{"compound": "ordered Mg₀.₅Zn₀.₅Se", "space_group": "No. 156", "method": "PBEsol+D3(BJ)", "conduction-band effective mass [mₑ]": 0.14}